Simulation summary

crystal & space group & system & method & mean width of the phonons, as a share of their frequency, in r2SCAN+U with dispersion forces at 300 K [%] & share of the lattice thermal conductivity that is tunnelling between modes at 300 K by the Boltzmann equation in r2SCAN+U [%] \\
\hline
monoclinic VClF$_{2}$ & C2/m, no. 12 & temperature: 300 & Boltzmann equation in r2SCAN+U+rVV10 & 3.6 & 6.66 \\